DFT results

CsNbWO$_5$F$_2$ (#31) by r2SCAN+rVV10 -> heat of formation -2.83 eV/atom
BiMgSbO$_6$(211) surface (#102) by DFT-r2SCAN (remark: may be polar) -> E$_{surf}$ 1.44 J m⁻²
KRu$_2$P$_2$ (#139), face: (0 0 1) by DFT-r2SCAN -> relative area of the {001} form in the equilibrium morphology 51 %
FeTa$_2$N$_3$ (#194) by DFT-r2SCAN -> mass density 12.37 g/cm^3, signed distance to the hull of all other phases (positive above) 160 meV per atom, E$_{coh}$ per atom 6.74 eV/atom, N(E$_F$) 0.14 per eV per atom
Pt2ZrAl (P63/mmc), (20-21) surface by DFT-r2SCAN -> E$_{surf}$ 2.15 J m⁻²
LiNi6I12Br (R-3) by r2SCAN+rVV10 -> mass density 5.73 g/cm^3, signed distance to the hull of all other phases (positive above) 108 meV per atom, E$_{coh}$ per atom 2.87 eV/atom
CuIrTe$_4$ (#14) by r2SCAN+rVV10 -> G-modulus 49 GPa, tensile modulus 123 GPa
Ti$_8$Pt$_8$Si$_7$Sb (#216) by DFT-PBEsol -> mass density 9.22 g/cm^3, signed distance to the hull of all other phases (positive above) 108 meV per atom, N(E$_F$) 0.33 per eV per atom